First-principles data

[LAK on r2SCAN geometries] a-InGaZnO (In:Ga:Zn = 3:2:1), O atom (bonded to 4 In; 3.27 Å from the defect) at interstitial H (charge +1; as a hydroxyl; nearest metals Ga at 2.4 Å, In at 2.5 Å, In at 2.8 Å, In at 2.9 Å and In at 3.0 Å) (remark: such values missed their lab check; a learned potential made the glass): NQCC C_Q for ¹⁷O = 2.59 MHz
[HSE06 on r2SCAN geometries] amorphous In-Zn oxide (In:Zn = 2:1), O atom (bonded to 2 In and 2 Zn; 2.79 Å from the defect) at an O vacancy holding one H (charge +1; as H on metal; the missing O was bonded to 3 In and 1 Zn; nearest metals In at 1.9 Å, In at 2.3 Å, In at 2.3 Å, Zn at 2.7 Å and In at 3.3 Å) (remark: such values missed their lab check; a learned potential made the glass): NQCC C_Q for ¹⁷O = 1.98 MHz
[r2SCAN] amorphous gallium zinc oxide with an atomic Ga:Zn ratio of 5:1, O atom (bonded to 2 Ga and 1 Zn; 3.68 Å from the defect) at an O vacancy holding one H (charge -1; as H on metal; the missing O was bonded to 2 Ga and 2 Zn; nearest metals Zn at 1.6 Å, Ga at 1.8 Å, Ga at 2.1 Å, Zn at 2.2 Å and Ga at 3.2 Å) (remark: such values missed their lab check; a learned potential made the glass; metals trap two of the electrons): NQCC C_Q for ¹⁷O = 5.37 MHz, quadrupolar asymmetry parameter η_Q = 0.16
[LAK on r2SCAN geometries] amorphous indium gallium oxide with an atomic In:Ga ratio of 1:2, O atom (bonded to 2 In and 1 Ga; 3.78 Å from the defect) at interstitial H (charge -1; as a hydroxyl; nearest metals Ga at 2.5 Å, Ga at 2.6 Å, In at 2.6 Å, Ga at 2.8 Å and In at 2.8 Å) (remark: such values missed their lab check; a learned potential made the glass; metals trap two of the electrons, and in HSE06 such forms are almost never as stable as charge +1; includes a lasting rearrangement of the glass): NQCC C_Q for ¹⁷O = 5.60 MHz
[r2SCAN] amorphous indium zinc oxide with an atomic In:Zn ratio of 1:2, O atom (bonded to 2 In and 2 Zn; 3.74 Å from the defect) at an O vacancy holding two H (charge +2; as one H on metal and a hydroxyl; the missing O was bonded to 1 In and 3 Zn; nearest metals Zn at 1.9 Å, Zn at 2.0 Å, In at 2.2 Å, Zn at 2.2 Å and Zn at 2.8 Å) (remark: such values missed their lab check; a learned potential made the glass): NQCC C_Q for ¹⁷O = -2.01 MHz, quadrupolar asymmetry parameter η_Q = 0.72
[r2SCAN] amorphous indium gallium oxide with an atomic In:Ga ratio of 1:5, O atom (bonded to 1 In and 2 Ga; 2.97 Å from the defect) at an O vacancy holding one H (charge -1; as H on metal; the missing O was bonded to 1 In and 2 Ga; nearest metals In at 1.9 Å, Ga at 2.0 Å, Ga at 2.8 Å, Ga at 3.5 Å and Ga at 3.6 Å) (remark: such values missed their lab check; a learned potential made the glass; it may ionize in a larger cell; metals trap two of the electrons, and in HSE06 such forms are almost never as stable as charge +1): NQCC C_Q for ¹⁷O = 4.59 MHz, quadrupolar asymmetry parameter η_Q = 0.89
[r2SCAN] a-InGaZnO (In:Ga:Zn = 1:1:2), O atom (bonded to 1 In, 1 Ga and 1 Zn; to 1 In, 1 Ga and 2 Zn without the defect; 3.16 Å from the defect) at an O vacancy with one H 4.8 Å away (charge -1; as H on metal; the missing O was bonded to 1 In and 2 Zn; the metals nearest to the vacant site are In at 1.4 Å, Zn at 2.0 Å, Zn at 2.5 Å, Zn at 3.1 Å and Zn at 3.3 Å) (remark: such values missed their lab check; a learned potential made the glass; metals trap two of the electrons, and in HSE06 such forms are almost never as stable as charge +1): NQCC C_Q for ¹⁷O = -5.17 MHz, quadrupolar asymmetry parameter η_Q = 0.86
[LAK on r2SCAN geometries] amorphous In-Ga-Zn oxide (In:Ga:Zn = 3:1:1), O atom (bonded to 1 In and 2 Ga; 2.30 Å from the defect) at interstitial H (charge -1; as a hydroxyl; nearest metals Ga at 2.5 Å, In at 2.6 Å, In at 2.6 Å, Ga at 2.6 Å and In at 3.1 Å) (remark: such values missed their lab check; a learned potential made the glass; metals trap two of the electrons, and in HSE06 such forms are almost never as stable as charge +1): NQCC C_Q for ¹⁷O = 6.32 MHz